Calculated properties

Task: estimate the DFT-r2SCAN result for the 36 Zn atoms in amorphous gallium zinc oxide with an atomic Ga:Zn ratio of 1:1 (pristine structure from quench run 3) (remark: not checked against measurements; a learned potential made the glass).
Answer: standard deviation over atoms of the initial-state Zn 1s shift 0.37 eV, lowest initial-state Zn 1s binding-energy shift (relative to their mean) -0.81 eV and highest initial-state Zn 1s binding-energy shift (relative to their mean) 0.62 eV